{"compound": "wurtzite AlN", "system": "Er incorporated on the Al sublattice", "method": "r2SCAN with HSE06 band edges + a polaron self-interaction correction", "remark": "such peaks were too low in GaN", "photoluminescence peak energy for radiative recombination of a conduction-band electron with the defect in charge state +1 [eV]": 4.53}